Computed values

perturbation theory (r²SCAN) run on half-Heusler PtScSb (space group F-43m, No. 216) finished: high-frequency dielectric constant used as input to AMSET = 16.0